{"formula": "tetragonal K2MnF5", "sg": "No. 123", "xc": "HSE06 hybrid DFT", "remark": "not the ground state", "ΔHf [eV per atom]": -2.9}
{"formula": "monoclinic NiS2", "sg": "No. 14", "case": "sheet, 4 layers", "xc": "LDA (VWN)", "remark": "doubtful: the gap is so narrow that the bands may be crossed or inverted", "calculated direct gap Eg,dir [eV]": 0.489}
{"formula": "monoclinic La2Sc4As2S", "sg": "No. 8", "xc": "DFT (PBEsol)", "longitudinal acoustic velocity (polycrystalline average) [km/s]": 4.536, "polycrystalline shear wave velocity [km/s]": 2.543, "Debye temperature from elastic wave velocities [K]": 296.0}
{"formula": "tetragonal Ti4RuCoCu2(110) surface", "sg": "No. 99", "case": "10.8 Å film", "xc": "r2SCAN meta-GGA", "remark": "doubtful", "net spin moment [μ_B/atom]": 0.1}
{"formula": "Pt2CoPdNi12", "sg": "Fmm2", "xc": "EAM (force field)", "average volume per atom [Å³/atom]": 11}
{"formula": "wurtz-stannite Cu2CdSiSe4", "case": "point defect B_Si, 1 in 4", "xc": "HSE06 hybrid DFT", "remark": "doubtful: it includes the strain energy of another functional's geometry", "ΔE_sub [eV]": 1.8}
{"formula": "cubic Zr4FeRu3Co16", "sg": "No. 215", "xc": "DFT (PBEsol)", "average volume per atom [Å³/atom]": 12}
{"formula": "fcc NpH2(111) surface", "case": "5.9 Å film", "xc": "DFT (PBEsol)", "remark": "not the ground state", "net spin moment [μ_B/atom]": 1.4}
{"formula": "hexagonal Sc4InC2S", "sg": "No. 187", "case": "neutral point defect S_In, 32-atom cell, from the pure elements", "xc": "MS-PBEl", "remark": "doubtful: it includes the strain energy of another functional's geometry", "E_f [eV]": -0.9}
{"formula": "monoclinic WAlO4", "sg": "No. 12", "case": "point defect Zr_Al, 1 in 6", "xc": "HSE06 hybrid DFT", "remark": "doubtful: the cell's symmetry or starting geometry may have kept it from a lower structure", "calculated largest spacing between adjacent energy levels near the Fermi level [eV]": 0.717, "calculated energy gap between occupied and unoccupied states [eV]": 0.136, "net spin magnetization integrated over the cell [μB]": 3, "largest atomic spin magnetic moment [μB]": 0.539}
{"formula": "Rh3Cu", "sg": "P-6m2", "case": "(11-20) surface, 5.3 Å film", "xc": "HSE12", "remark": "doubtful: it includes the strain energy of another functional's geometry", "surface energy σ [J m-2]": 2.2}
{"formula": "orthorhombic VBiO3", "sg": "No. 62", "xc": "PET-OMat-S (machine-learned potential)", "average volume per atom [Å³/atom]": 13}
{"formula": "TiPd", "sg": "P4/mmm", "case": "(110) surface, 3.9 Å film", "xc": "SCAN+rVV10", "density of states within about 0.2 eV of the Fermi energy [states/eV per atom]": 1.627}
{"formula": "tetragonal MoP(110) surface", "sg": "No. 109", "case": "5.6 Å film", "xc": "DFT (PBEsol)", "density of states within about 0.2 eV of the Fermi energy [states/eV per atom]": 1.067}
{"formula": "Mg4Pt2GaSi", "sg": "P-6m2", "case": "(11-20) surface, 4.3 Å film", "xc": "r2SCAN meta-GGA", "⟨dNN⟩ [Å]": 2.580, "slab thickness d between the centres of the outermost atoms [Å]": 2.514, "minimum interatomic distance [Å]": 2.329}
{"formula": "tetragonal TiRh4Zn2Ga", "sg": "No. 123", "case": "neutral point defect Zn_Ga, 32-atom cell, from the pure elements", "xc": "r2SCAN meta-GGA", "E_f [eV]": 0.7}
{"formula": "hexagonal La3CrAlS7", "sg": "No. 173", "case": "neutral point defect La_i, 24-atom cell", "xc": "WC", "remark": "doubtful: the moment doesn't fit the electron count, so bands are partly filled on this k-mesh", "net spin magnetization integrated over the cell [μB]": 8.689, "largest atomic spin magnetic moment [μB]": 3.676}
{"formula": "trigonal Nb4MoCN4", "sg": "No. 156", "xc": "HSE06 hybrid DFT", "density of states within about 0.4 eV of the Fermi energy [states/eV per atom]": 0.110}
{"formula": "tetragonal La2Ir4NiGe3", "sg": "No. 115", "case": "point defect Pt_Ir (site 2 of 3), 1 in 12", "xc": "r2SCAN meta-GGA", "density of states within about 0.4 eV of the Fermi energy [states/eV per atom]": 0.623}
{"formula": "Hf4N3", "sg": "R3m", "case": "Ti substituting for Hf (site 2 of 4), 1 in 16", "xc": "revTPSS", "density of states within about 0.4 eV of the Fermi energy [states/eV per atom]": 0.421, "spin polarization P close to the Fermi level [%]": -1.51, "net spin magnetization integrated over the cell [μB]": 0.748, "largest atomic spin magnetic moment [μB]": 0.066}
{"formula": "LiO2", "sg": "Pa-3", "case": "(001) surface, 9.6 Å film", "xc": "DFT (PBEsol)", "remark": "doubtful: the cells may be in different spin or electronic states, so their differences needn't come from the stated change", "calculated energy band gap [eV]": 0.0}
{"formula": "monoclinic PdTeSe(010) surface", "sg": "No. 11", "case": "11.7 Å film", "xc": "r²SCAN+SOC", "remark": "doubtful: it includes the strain energy of another functional's geometry", "surface energy σ [J m-2]": 0.7}
{"formula": "orthorhombic Ag4Zn2Al", "sg": "No. 65", "case": "point defect Si_Al, 1 in 4", "xc": "DFT-LDA", "remark": "doubtful", "density of states within about 0.4 eV of the Fermi energy [states/eV per atom]": 0.268}
{"formula": "trigonal Zr5Te6", "sg": "No. 164", "case": "point defect Bi_Zr (site 2 of 4), 1 in 15", "xc": "r2SCAN meta-GGA", "unit-cell edge length a [Å]": 11.98, "length of lattice vector c [Å]": 7.158, "avg. dopant–NN distance (6 neighbors) [Å]": 3.071, "relative change in volume per atom [%]": 2.783}